Calculations on the (110) surface plane of orthorhombic Ti2GaAl [#47] (11.6 Å slab) with PW91 yield a calculated band gap Eg of 0.00 eV.
Calculations on the (110) surface of Cu [Fm-3m] (7.6 Å film) with rSCAN (remark: doubtful: it includes the strain energy of another functional's geometry) yield a γ_surf of 1.81 J m-2. As measured, Cu (Fm-3m) has a mean surface energy of 1.725 J/m² (crystal-vapor).
Calculations on a bismuth-on-arsenic substitution (7-fold site) in orthorhombic ZrAs2 [#62] (1 out of 16) with r2SCAN meta-GGA yield a mean density of states in a window of roughly ±0.4 eV centred on EF of 0.178 states/eV per atom.
With DFT (PBEsol), we obtain for a neutral aluminum vacancy in trigonal Co2Al [#164] (periodic cell with 36 atoms) (remark: doubtful: a label or description may not fit the structure that was computed) an average outward displacement of the defect's nearest neighbors of -0.041 Å.
With DFT (PBEsol), we obtain for monoclinic Ge7Si3 [#8] a lattice parameter a of 6.867 Å, a length of lattice vector b of 19.82 Å and a lattice parameter c of 3.968 Å.
With AM05, we obtain for the (100) surface plane of ferroelectric orthorhombic ZrO2 (10.6 Å slab) an ionization potential (IP) of 6.80 eV.
Calculations on a neutral C interstitial in rock-salt HfN [Fm-3m] (32-atom cell, Hf-rich) with DFT (PBEsol) (remark: doubtful: it includes the strain energy of another functional's geometry) yield an E_f of 3.85 eV.
Calculations on orthorhombic BaCa2F6 [#71] with HSE06@PBE yield a calculated band gap Eg of 8.77 eV.
Calculations on the (11-20) surface plane of rhombohedral Cu6Zn [#166] (6.4 Å slab) with WC (remark: doubtful: it includes the strain energy of another functional's geometry) yield a γ_surf of 2.16 J m-2.
With HSEsol, we obtain for the (110) surface of AlSb [F-43m] (6.5 Å film) an EA of 5.03 eV. As measured, it has an electron affinity of 3.65 eV (single crystal, (110) face, photoelectric threshold minus gap).
Calculations on W2TeCrO12 [Pm] with DFT (PBE) yield a ΔEf of -1.59 eV atom⁻¹.
Calculations on the (001) surface plane of monoclinic GeSiO4 [#4] (14.1 Å slab) with DFT-LDA yield an EA of 5.18 eV.
Calculations on a free-standing 2D crystal of trigonal HfSSe [#164] (1-layer slab) with HSE03 yield a calculated minimum direct energy gap of 2.214 eV.
Calculations on tetragonal MoWO6 [#99] with DFT (PBE) yield a lattice parameter a of 5.314 Å.
With HSE06@PBE, we obtain for the (100) surface plane of orthorhombic Ga2AlAs3 [#44] (10.2 Å slab) an EA of 3.94 eV.
Calculations on a neutral tin-on-germanium antisite (site 2 of 2) in orthorhombic SnGe2SiO8 [#35] (periodic cell with 24 atoms) with PBE0@PBE yield a calculated maximum gap around the Fermi energy of 4.669 eV and a calculated electronic gap between occupied and empty levels of 4.669 eV.
Calculations on the (100) surface plane of tetragonal LiCoPO4 [#82] (4.8 Å slab) with WC yield a magnetic moment of 0.43 μB/atom.
With DFT (PBE), we obtain for the (11-20) surface plane of trigonal InGaAlP3 [#156] (6.0 Å slab) an EA of 4.82 eV.
With DFT (PBEsol), we obtain for YSc3In2N6 [C2/m] a lattice parameter a of 10.34 Å, a length of lattice vector b of 4.622 Å, a lattice parameter c of 6.511 Å, a calculated density of 6.075 g cm⁻³, an average nearest-neighbor distance of 2.264 Å and a lattice parameter β (conventional cell) of 109.1 degrees.
Calculations on a free-standing 2D crystal of monoclinic ThTe2I2 [#12] (3 monolayers) with r²SCAN+D3(BJ) yield a cleavage energy Ecl of 0.23 J m-2.
Calculations on the (11-20) surface of Al5N2P2As [R3m] (3.6 Å film) with RPBE yield an EA of 3.41 eV.
With HSE06@PBE, we obtain for the (0001) surface plane of quartz-type GeO2 (9.4 Å slab) an EA of 4.55 eV.
Calculations on In4AlSb2As3 [C2] with PBE+SOC (remark: doubtful: it includes the strain energy of another functional's geometry) yield an E_mix (ref. In4AlSb5 and In4AlAs5, both I-4) of 13.30 meV/atom.
Calculations on the (010) surface plane of orthorhombic Nb2AsP [#44] (5.1 Å slab) with DFT (PBEsol) yield a γ_surf of 2.78 J m-2.